Simulation summary

Substitutional chlorine (Cl(Si)) in diamond cubic elemental silicon [No. 227] was studied in G0W0 from r2SCAN + r2SCAN relaxation energies (remark: not converged with the cell's size; not checked against measurements), where its transition level above valence band (+1/0) equals 0.91 eV.
Within rev-vdW-DF2, CH3CH(CH3)NH on the mixed aluminum/nickel-terminated NiAl (110) surface is found to have a net Bader charge on the adsorbate of -0.67 e, a work function change on adsorption (one adsorbate per 0.94 nm²) of -0.65 eV and a highest harmonic wavenumber of the adsorbate of 3305 cm-1.
Within GGA-PBEsol, randomly distributed H interstitials in cubic metallic rhodium (Rh) [No. 225] (12.0 per 100 lattice sites) is found to have a typical distance from H to the nearest H of 2.70 Å, a typical distance from H to the nearest Rh of 1.92 Å and a typical distance from Rh to the nearest Rh of 2.65 Å.
gaseous FeCl2⁻ (anion of: iron dichloride) was studied in ωB97M-V//ωB97X-D3(BJ), where its ground-state spin multiplicity equals 4.
the gas-phase dissociative ionization e⁻ + AlMe(OSiMe3) → Al(OSiMe3) + CH3⁺ + 2 e⁻ was studied in CCSD(T)//ωB97X-D3(BJ) (remark: not checked against measurements), where its thermochemical threshold energy at 0 K equals 11.14 eV.
Within a mean-field microkinetic model on RPBE//rev-vdW-DF2 (worse than guessing on published processes), thermal atomic layer deposition of RuSi from sequential pulses of [RuCl2(CO)3]2 and then Si2H6 on the Ru/Si-terminated (110) surface of CsCl-type RuSi (doses: 10 Pa for 2 s then 100 Pa for 10 s, with 5 s purges) (remark: this model missed its lab check; growth from the precursor alone may be false; the model has no sink for the precursor's carbon, so any that stays limits growth; some by-products' volatility is assumed; unlimited, CVD-like growth from an endless supply of gas, off the film's composition; the amount may depend on the film's assumed reach) is found to have a net Ru growth per cycle (400 °C) of 34 atoms/nm² and a net Si growth per cycle (400 °C) of 51 atoms/nm².
the isolated neutral Ne–Ba diatomic system (lowest electronic state found, relative to the separate atoms) was studied in scalar-relativistic Hartree-Fock (remark: not checked against measurements), where its interaction energy (2 Å apart) equals 2.770 eV, its interaction energy (2.2 Å apart) equals 1.413 eV, its interaction energy (2.4 Å apart) equals 0.778 eV, its interaction energy (2.6 Å apart) equals 0.483 eV, its interaction energy (2.8 Å apart) equals 0.337 eV and its interaction energy (3 Å apart) equals 0.254 eV.
C14 Laves phase LuOs2 (r2SCAN structure) was studied in r2SCAN + SOC, where its ballistic conductance per area (across the (0001) plane) equals 0.751 ×10¹⁵ S/m², its ballistic conductance per area (across the (10-10) plane) equals 0.422 ×10¹⁵ S/m², its ballistic conductance per area (across the (11-20) plane) equals 0.427 ×10¹⁵ S/m² and its ballistic conductance per area (across the (10-11) plane) equals 0.561 ×10¹⁵ S/m².
Within HSE06, N on O's site in bixbyite In2O3 [Ia-3] (charge 0, spin 1/2, about C1 symmetry, nucleus: O with 4 In at 2.17 to 2.21 Å, 2.84 Å from the atom with the most spin) is found to have an isotropic ¹⁷O hyperfine coupling a of -10.4 MHz, an axial ¹⁷O hyperfine coupling b (A∥ = a + 2b) of -6.34 MHz, a quadrupole coupling eQVzz/h of ¹⁷O of 0.96 MHz, a field-gradient asymmetry η of 0.06, a net spin on the atom (in its Voronoi cell) of 0.035 electrons and a net s spin on the atom (in its PAW sphere) of 0.002 electrons.
Within r2SCAN+rVV10, an m-HfO2 (010) slab in vacuum (P21/c, 6 cation layers) (1×2 cell, bare) (remark: not checked against measurements) is found to have an effective coordination number in cation layer 1 (counted from the surface, mean of both faces) of 5.3, an effective coordination number in cation layer 2 (counted from the surface, mean of both faces) of 6.5 and an effective coordination number in cation layer 3 (counted from the surface, mean of both faces) of 6.6.
an adlayer of NH2 on Al-terminated θ-CuAl2(001) (1.46 nm² cell) was studied in RPBE//rev-vdW-DF2 (remark: not checked against measurements; the surface itself rearranges; at best metastable in rev-vdW-DF2; lies above a mixture of thinner and denser layers in rev-vdW-DF2; may be far too high, as forms that rebuild the surface were set aside), where its mean formation energy per adsorbate (12.3 per nm², against NH3(g) and H2(g)) equals -0.23 eV and its mean formation energy per adsorbate (13.7 per nm², against NH3(g) and H2(g)) equals -0.10 eV.
wurtzite AlN co-doped with Ca (8.33% of cation sites) and Hf (8.33% of cation sites) ((0001) film at -2% biaxial strain, one quasi-random Al40Ca4Hf4N48 cell) was studied in GGA-PBEsol (remark: not checked against measurements), where its longitudinal sound speed along c at open circuit equals 8.96 km/s.
the aqueous cleavage of the Si-O bond of Si(OH)-O at a corner of the cage Si4O6, whose other corners bear H (a cluster model of SiO2) by HF with H3O⁺ (3 further explicit waters, etchant at 1 mol/L, its parts already together, associative path) was studied in PBE0-D3(BJ)/SMD//B3LYP-D4 (remark: this method missed its lab check), where its Gibbs energy barrier at 25 °C (largest rise from the reactants or any minimum reached first) equals 50.0 kJ/mol and its log10 of the Eyring rate per bond in s⁻¹ (25 °C, 1 mol/L of preassociated etchant) equals 4.0.
The hydrogen–phosphorus complex (H(i)–P(N)) in hexagonal gallium(III) nitride (charge +1, Cs symmetry, local vibrational mode: the 6th highest of 6 found about its light atoms, mostly of atoms other than the defect's H, in a phonon gap) was studied in r²SCAN (remark: its lab check passed, but had no case like this; the structure may be metastable in r2SCAN), where its harmonic wavenumber equals 399 cm-1 and its harmonic wavenumber (D in place of the defect's H) equals 394 cm-1.
Within harmonic transition-state theory on r2SCAN+rVV10//rev-vdW-DF2, the reaction NHNH* → 2 NH* on Ni(111) (remark: the same calculation in rev-vdW-DF2 missed its lab check on barriers) is found to have a log10 of the forward rate constant in s⁻¹ (200 °C) of 8.2, a log10 of the forward rate constant in s⁻¹ (300 °C) of 9.1, a log10 of the forward rate constant in s⁻¹ (400 °C) of 9.7, a log10 of the backward rate constant in s⁻¹ (300 °C, per site at unit coverages) of -6.2 and a log10 of the reaction probability per collision from the gas (300 °C) of 0.0.
the reaction Hf(N(CH3)2)3N* → Hf(N(CH3)2)2N* + N(CH3)2* on Hf/N-terminated HfN(100) was studied in rev-vdW-DF2 (remark: the program warned about an electronic state), where its Hf-N distance in the transition state (breaking bond) equals 3.48 Å, its magnitude of the transition state's imaginary frequency (rigid slab) equals 149 cm-1, its net Bader charge on the adsorbate in the transition state equals -1.42 e and its zero-point correction to the forward barrier equals -0.03 eV.